{"compound": "diamond NV⁻ (side Si, strain ε = (+1, +1, 0)%, ¹³C abundance 0.56%, ²⁹Si abundance 10%)", "method": "r2SCAN hyperfine tensors in a cluster-correlation expansion", "spin dephasing time T2* [µs]": 3.12, "T2 (Hahn echo) [ms]": 1.78}